Simulation summary

| compound | space group | case | theory | ΘD (elastic) [K] |
|---|---|---|---|---|
| TaPbO3 | Pm-3m, No. 221 | - | SevenNet-0 (machine-learned potential) | 327.7 |
| PtTa2Si2 | Immm, No. 71 | - | r²SCAN | 393.8 |
| Be2Sn2P3Bi | C2, No. 5 | - | r²SCAN | 347.3 |
| Ba4AsTe2I | I4/mmm, No. 139 | on the lattice of Ba4SbTe2I | r²SCAN | 168.9 |
| Ca3BeN2O | P4/mmm | - | HISS | 577.8 |
| HgAt2 | I-42d, No. 122 | - | PBEsol | 77.28 |
| CrCa2As3 | P-1, No. 2 | - | r²SCAN | 246.3 |
| Pd2ScSb | P63/mmc, No. 194 | - | PET-OMat-S (machine-learned potential) | 242.6 |
| Pt3RhRuLa | Imma, No. 74 | - | PBEsol | 312.1 |
| Zr2N2O | I4/mmm | - | PBEsol | 388.6 |
| Hf3Ta4N7 | C2/m | - | r²SCAN | 456.1 |
| Zr2N2Te | P-3m1, No. 164 | - | PET-OMAD-S (machine-learned potential) | 419.4 |